DFT results

| compound | space group | case | functional | remark | result |
|---|---|---|---|---|---|
| Ta<sub>5</sub>VN<sub>6</sub> | P-6, no. 174 | uniaxially strained by -0.5% along [1-100] | rev-vdW-DF2 | - | density of states within about 0.4 eV of the Fermi level 0.176 states/eV per atom |
| ordered In<sub>2.5</sub>Ga<sub>0.5</sub>AlN<sub>3</sub>Sb | Pm, no. 6 | - | LDA | - | density of states within about 0.4 eV of the Fermi level 0.148 states/eV per atom |
| VW<sub>3</sub>S<sub>7</sub>Se | P3m1, no. 156 | - | LDA | - | density of states within about 0.4 eV of the Fermi level 0.226 states/eV per atom |
| B4Al2N5P | P3m1 | - | revPBE | doubtful | density of states within about 0.4 eV of the Fermi level 0.067 states/eV per atom |
| SnSi<sub>5</sub>C<sub>3</sub>Ge<sub>3</sub> | Cm, no. 8 | - | r2SCAN | - | density of states within about 0.4 eV of the Fermi level 0.203 states/eV per atom |
| Hf<sub>2</sub>ZrNbS<sub>8</sub> | P-3m1, no. 164 | (0001) biaxial strain, ε = -2% | PBE | - | density of states within about 0.4 eV of the Fermi level 0.199 states/eV per atom |
| Cr<sub>4</sub>OTe<sub>3</sub>Cl<sub>4</sub> | Pmm2, no. 25 | - | LDA+U | - | density of states within about 0.4 eV of the Fermi level 0.286 states/eV per atom; spin polarisation near the Fermi level 63.08 %; largest spin moment on one atom 3.532 μB |
| Co3In2Te2 | R-3m | spins ferromagnetic | BLYP | - | density of states within about 0.4 eV of the Fermi level 0.952 states/eV per atom; spin polarisation near the Fermi level -41.59 %; largest spin moment on one atom 0.754 μB |
| Ta<sub>2</sub>Nb<sub>3</sub>VN<sub>6</sub> | P3m1, no. 156 | P3m1 ordering, 0% unlike pairs | r2SCAN | - | density of states within about 0.4 eV of the Fermi level 0.113 states/eV per atom; energy relative to the P3m1 order with 10% unlike pairs 1.350 meV/atom |
| Re<sub>2</sub>PtGa | Pmmm, no. 47 | keeping the Mn<sub>2</sub>PtGa lattice | LDA | - | density of states within about 0.4 eV of the Fermi level 0.873 states/eV per atom |
| GaB2Sb2P | Amm2 | - | r2SCAN+rVV10 | - | density of states within about 0.4 eV of the Fermi level 0.276 states/eV per atom |
| PdSe2 | Pa-3 | +1.5% biaxial strain in the (110) plane, other dimensions held | optB86b-vdW | - | density of states within about 0.4 eV of the Fermi level 0.593 states/eV per atom |
| HfWO<sub>4</sub> | Pmn2<sub>1</sub>, no. 31 | - | r2SCAN | - | density of states within about 0.4 eV of the Fermi level 0.337 states/eV per atom |
| Fe<sub>3</sub>CoB<sub>4</sub> | Pc, no. 7 | - | PBE | - | density of states within about 0.4 eV of the Fermi level 0.686 states/eV per atom; spin polarisation near the Fermi level -57.45 %; largest spin moment on one atom 1.428 μB |
| CoWP | Pnma, no. 62 | - | PBEsol | - | density of states within about 0.4 eV of the Fermi level 0.641 states/eV per atom |
| TiNb<sub>3</sub>Ru<sub>8</sub>Al<sub>4</sub> | R-3m, no. 166 | (0001) biaxial strain, ε = +2.4% | PBE | - | density of states within about 0.4 eV of the Fermi level 0.281 states/eV per atom; energy relative to the unstrained cell 19.77 meV/atom; mean in-plane stress, positive in tension 8.696 GPa |